According to ωB97M-V//ωB97X-D3(BJ), the gas-phase reaction SnH3(NCO)⁻ → SnH2(NCO)⁻ + H (remark: not checked against measurements) has a reaction energy for dissociation at 0 K of 1.00 eV.
According to HSE06, a C dangling bond (backed by three Si) with N in place of the C near the interface of SiO2 on the polar faces of 4H-SiC (0.9 Å into the 4H-SiC from interface 2, the C face, (000-1), of 4H-SiC against SiO2) (remark: one site in one model) has a M_tot (spin) for charge state 0 of 0.00 μ_B, a shortest interatomic distance from the N atom to a bonded neighbour, Si, charge state 0 of 1.766 Å and an IAO partial charge on N (charge state 0) of -1.04 e.
At the ωB97M-V/SMD//B3LYP-D4 with no outer waters level, [Zr(OH)2(H2O)6]²⁺ + C2H2O4 = [Zr(C2O4)(H2O)6]²⁺ + 2 H2O (aqueous) (ligand, in any protonation state: oxalate) (remark: not checked against measurements, and ωB97M-V/SMD's mean absolute error on binding constants is 8.1 log units) shows a logarithmic equilibrium constant log K at 25 °C of 10.6 and a standard Gibbs energy of reaction (ΔrG°) at 25 °C of -60.7 kJ mol⁻¹.
At the r2SCAN level, Ir [Fm-3m] ([100] compression with full transverse and shear relaxation) shows a σ_true (compression positive) at compressive strain ε = 0.8% of 3.97 GPa, a σ_true (compression positive) at compressive strain ε = 2% of 10.2 GPa, a σ_true (compression positive) at compressive strain ε = 4% of 20.7 GPa, a σ_true (compression positive) at compressive strain ε = 6% of 31.1 GPa and a σ_true (compression positive) at compressive strain ε = 8% of 40.7 GPa.
According to CCSD(T)//ωB97X-D3(BJ), Cl⁻ formation from gaseous LaHCl2 by electron-induced ion-pair dissociation, leaving LaHCl⁺ (remark: not checked against measurements) has a minimum energy thermochemically required for the reaction at 0 K of 7.54 eV.
At the transition-state theory on r²SCAN+rVV10 level, Mo(CO)6 adsorbed on a full inhibitor layer of ethanethiol (bound by EtSH + OH* → C2H5S* + H2O; 4.5 per nm²), less one molecule per cell, on OH-terminated amorphous Al2O3 (7.2 OH nm⁻²) (simulation cell cross-section 1.11 nm²) (remark: not checked against measurements; one patch of a glass that a learned potential made; the slab has a lower form; with estimated vibrations) shows a kB T² d ln k_des/dT for molecular desorption at 250 °C of 0.57 eV, a log10 of the pre-exponential factor for molecular desorption in s⁻¹ at 250 °C of 16.4, a log10 of the rate coefficient for molecular desorption in s⁻¹ at 150 °C of 9.6, a log10 of the rate coefficient for molecular desorption in s⁻¹ at 250 °C of 10.9 and a log10 of the rate coefficient for molecular desorption in s⁻¹ at 350 °C of 11.8.
At the RPBE//r²SCAN+rVV10 level, the reaction O-H* + (O)2ZrCl2* → (O)3ZrCl* + HCl (later ligand exchange; following O-H* + ZrCl4 → O-ZrCl3* + HCl and then O-H* + O-ZrCl3* → (O)2ZrCl2* + HCl; the grafted Zr is bonded to two O and one OH of the surface) on amorphous SiO2 with 4.1 OH per nm² (1.45 nm² cell) (remark: r2SCAN+rVV10 missed its lab check on barriers; one patch of a glass that a learned potential made) shows a forward activation energy of 0.87 eV, a barrier for the back reaction of the adsorbed products of 0.19 eV and an overall energy barrier including desorption (largest rise from any state to a later one) of 0.87 eV.
At the LAK on r²SCAN geometries level, an O atom (bonded to 1 In, 1 Ga and 1 Zn at 1.85 to 2.09 Å) in a-InGaZnO4 at a low density of 4.75 g/cm³ (melt-quench model no. 6, without defects) (remark: such values missed their lab check; a learned potential made the glass; the sign means little, as η is near 1) shows a nuclear quadrupole coupling constant C_Q of ¹⁷O of -3.66 MHz.
According to harmonic transition-state theory on RPBE//rev-vdW-DF2, the reaction Mo(CH2CHCH2)Cp(CO)2* → Mo(CH2CHCH)Cp(CO)2* + H* on Mo(110) precovered with 1.7 (Cp) per nm² (1.75 nm² cell) (remark: no saddle, as the path falls straight to the products; may be too fast, as any rise to the separated fragments isn't counted) has a log10 of the reactive sticking coefficient at 300 °C, neglecting site blocking by the layer of 0.0.
At the r²SCAN+rVV10//rev-vdW-DF2 level, the reaction Pt(cyclo[CCHCHCHCH])* → Pt* + cyclo[CCHCHCHCH]* on Si-terminated PtSi(011) (axes b < a < c) (remark: the same calculation in rev-vdW-DF2 missed its lab check; the saddle has no imaginary mode on a rigid slab) shows an activation energy from the adsorbed reactant of 0.94 eV.
According to non-spin-polarized r²SCAN+rVV10//rev-vdW-DF2 in VASP, the reaction Al(CH3)* + H* → Al* + CH4* on IrAl(110) (remark: the same calculation in rev-vdW-DF2 missed its lab check; these minima needn't be the lowest) has a ΔE‡_fwd relative to the local minimum adjoining the TS on the reactant side of 1.975 eV and a reverse barrier from the local minimum just after the transition state of 0.864 eV.
At the rev-vdW-DF2//r²SCAN+rVV10 level, the etch step NF3(g) → F (on 3 Pd) + NF2 (on 1 Pd) (NF3 breaking its N-F bond) on bare Pd(111) (1.05 nm² cell) (remark: not checked against measurements; its electronic state is in doubt) shows a binding energy of the reactant on the surface before reaction (negative if bound) of -0.23 eV and an energy of reaction, separated reactants to product of -1.47 eV.